Computed values

| Compound | Symmetry | experimental value | Theory | Result |
|---|---|---|---|---|
| VMn$_{2}$C | Pnma | - | DFT-r2SCAN | highest magnetic moment on any atom 2.09 μB; J$_{s}$ 0.00 T; magnitude of the spin polarisation of the Fermi-level density of states 0.00 % |
| Sr$_{2}$Al$_{2}$HfO$_{7}$(201) surface | P$\bar{4}$2$_{1}$m | - | DFT-r2SCAN | γ$_{surf}$ 1.04 J m-2 |
| Mn$_{4}$Co$_{4}$Ni(0001) surface | P$\bar{3}$m1 | - | DFT-r2SCAN | γ$_{surf}$ 1.90 J m-2 |
| Na12Li3Nb4O16 | I-43m | - | DFT-r2SCAN | density ρ 3.92 g/cc; cohesive energy 4.62 eV atom⁻¹ |
| GaTi3O6 | C2 | - | r2SCAN+U | density ρ 4.87 g/cc; formation energy with respect to competing phases 94 meV per atom |
| cryolite (sodium hexafluoroaluminate) | - | density = 2.97 g/cm³ (α, cryolite) | r2SCAN0 | computed minimum direct energy gap 10.89 eV; density ρ 3.08 g/cc; formation energy with respect to competing phases -35 meV per atom |
| InTaF$_{3}$ | P1 | - | DFT-r2SCAN | enthalpy of formation -2.44 eV atom⁻¹ |
| Ga5TiO4 | C2/m | - | DFT-r2SCAN | enthalpy of formation -1.65 eV atom⁻¹ |